Formula	Space group	Functional	Result
MgNa2S4Ti	I-4, No. 82	DFT-r2SCAN	change of the mean refractive index with pressure 19.13 10⁻³ per GPa; largest stress-optic coefficient 65.07 per TPa; largest acousto-optic figure of merit for longitudinal sound 17.79 10⁻¹⁵ s³/kg; largest Brillouin figure n⁷p²/ρv 536.1 10⁻⁹ m² s/kg
CaCs2H4	I4/mmm, No. 139	r²SCAN+rVV10	change of the mean refractive index with pressure 26.50 10⁻³ per GPa; largest stress-optic coefficient 6.49 per TPa; largest acousto-optic figure of merit for longitudinal sound 15.02 10⁻¹⁵ s³/kg; largest Brillouin figure n⁷p²/ρv 222 10⁻⁹ m² s/kg
Ba3I8Tl2	C2, No. 5	r²SCAN+rVV10	change of the mean refractive index with pressure 51.32 10⁻³ per GPa; largest stress-optic coefficient 34.62 per TPa; largest acousto-optic figure of merit for longitudinal sound 99 10⁻¹⁵ s³/kg; largest Brillouin figure n⁷p²/ρv 984.9 10⁻⁹ m² s/kg
AcIO4Sb2	Amm2, No. 38	r²SCAN+rVV10	change of the mean refractive index with pressure 58.17 10⁻³ per GPa; largest stress-optic coefficient 57.37 per TPa; largest acousto-optic figure of merit for longitudinal sound 182.4 10⁻¹⁵ s³/kg; largest Brillouin figure n⁷p²/ρv 2746 10⁻⁹ m² s/kg
KS2Sb	C2/c, No. 15	r²SCAN+rVV10	change of the mean refractive index with pressure 71.10 10⁻³ per GPa; largest acousto-optic figure of merit for longitudinal sound 249.61 10⁻¹⁵ s³/kg; largest Brillouin figure n⁷p²/ρv 3456 10⁻⁹ m² s/kg
AgS2Sc	R3m, No. 160	r²SCAN+rVV10	change of the mean refractive index with pressure 14.79 10⁻³ per GPa; largest acousto-optic figure of merit for longitudinal sound 19.77 10⁻¹⁵ s³/kg; largest Brillouin figure n⁷p²/ρv 1842 10⁻⁹ m² s/kg
F3Rb	R-3m, No. 166	DFT-r2SCAN	change of the mean refractive index with pressure 22.58 10⁻³ per GPa; largest stress-optic coefficient 39.63 per TPa; largest acousto-optic figure of merit for longitudinal sound 52.76 10⁻¹⁵ s³/kg; largest Brillouin figure n⁷p²/ρv 541.5 10⁻⁹ m² s/kg
AgBaFSe	P4/nmm, No. 129	r²SCAN+rVV10	change of the mean refractive index with pressure 6.40 10⁻³ per GPa; largest stress-optic coefficient 14.77 per TPa; largest acousto-optic figure of merit for longitudinal sound 4.97 10⁻¹⁵ s³/kg; largest Brillouin figure n⁷p²/ρv 181 10⁻⁹ m² s/kg
K2P2Si	Ibam, No. 72	DFT-r2SCAN	change of the mean refractive index with pressure 12.80 10⁻³ per GPa; largest stress-optic coefficient 31.68 per TPa; largest acousto-optic figure of merit for longitudinal sound 20.53 10⁻¹⁵ s³/kg; largest Brillouin figure n⁷p²/ρv 1008.7 10⁻⁹ m² s/kg
gamma′-V2O5	Pnma	r²SCAN+rVV10	change of the mean refractive index with pressure 42.91 10⁻³ per GPa; largest stress-optic coefficient 28.1 per TPa; largest acousto-optic figure of merit for longitudinal sound 81 10⁻¹⁵ s³/kg; largest Brillouin figure n⁷p²/ρv 2452.7 10⁻⁹ m² s/kg
Br2CuRb	I4/mcm, No. 140	r²SCAN+rVV10	change of the mean refractive index with pressure 52.18 10⁻³ per GPa; largest stress-optic coefficient 37.9 per TPa; largest acousto-optic figure of merit for longitudinal sound 85.14 10⁻¹⁵ s³/kg; largest Brillouin figure n⁷p²/ρv 858.4 10⁻⁹ m² s/kg
BaHgO2	R-3m	r²SCAN+rVV10	change of the mean refractive index with pressure 12.52 10⁻³ per GPa; largest acousto-optic figure of merit for longitudinal sound 8.14 10⁻¹⁵ s³/kg; largest Brillouin figure n⁷p²/ρv 235.8 10⁻⁹ m² s/kg